{"formula": "Mg2Au5", "sg": "C2/c", "xc": "r2SCAN meta-GGA", "minimum magnesium–gold bond distance d_min [Å]": 2.78}
{"formula": "YTiSn", "sg": "P4/nmm", "xc": "r2SCAN meta-GGA", "N(EF) including spin-orbit coupling [per eV per atom]": 0.40}
{"formula": "Sr4V4O11", "sg": "Pm", "xc": "r²SCAN+U", "B0 [GPa]": 143}
{"formula": "Sc4TiGa5", "sg": "P4/mmm", "xc": "r2SCAN meta-GGA", "Sc 3d orbital occupancy per atom": 1.9, "occupied Sc 3d band centre relative to EF [eV]": -2.06, "Ti 3d orbital occupancy per atom": 3.0, "occupied Ti 3d band centre relative to EF [eV]": -1.69, "Ga 4s orbital occupancy per atom": 1.2, "occupied Ga 4s band centre relative to EF [eV]": -6.91}
{"formula": "Ba2Ca2Cu3HgO8", "sg": "P4/mmm", "xc": "r²SCAN+U", "average volume of barium atoms by Bader partitioning [Å3]": 24.0, "average volume of calcium atoms by Bader partitioning [Å3]": 11.1, "average volume of copper atoms by Bader partitioning [Å3]": 10.7, "average volume of mercury atoms by Bader partitioning [Å3]": 31.7, "average volume of oxygen atoms by Bader partitioning [Å3]": 13.1}
{"formula": "CsGdMgSe3", "sg": "Cmcm", "xc": "r²SCAN+rVV10 shifted to the HSE06 gap", "energy at which direct absorption first reaches 1 per micrometre [eV]": 3.46, "computed absorption edge offset above Eg [eV]": 0.17, "energy at which direct absorption first reaches 10 per micrometre [eV]": 3.58, "absorption coefficient at 589 nm from direct transitions [per μm]": 0.00, "maximum theoretical PV efficiency for a 0.5-micrometer-thick absorber (direct absorption only) [%]": 1.4}
{"formula": "CoPt2O6", "sg": "P-31m", "xc": "r²SCAN+U", "reflection dip wavelength λ_dip [nm]": 630, "reflectance R(λ_dip) [%]": 19}
{"formula": "YAgW2O8", "sg": "P2/c", "xc": "r2SCAN meta-GGA", "B0 [GPa]": 106}